With rVV10, we obtain for a Se dopant on a S site (site 1 of 4) in Hf2ZrNbS8 in P-3m1 (1 in 24) a N(E) within ~0.4 eV of EF of 0.249 states/eV per atom.
Calculations on neutral Hf on the Fe site (14-fold site) in Hf3TaFe4 in P4/mmm (32-atom cell, from the pure elements) with DFT-r2SCAN (remark: doubtful) yield an energy of formation of 2.2 eV.
With rVV10, we obtain for a two-dimensional crystal of HfVS2Se2 in Pm (1 layer) a total magnetic moment per atom of 0.2 μB per atom.
With DFT-PBEsol, we obtain for a neutral native Si interstitial in Ti8PdSi2Sb4 in C2 (30-atom cell, from the pure elements) (remark: doubtful: it relaxed to a cell whose proportions differ from the given one's by over 8%) an energy of formation of 1.0 eV.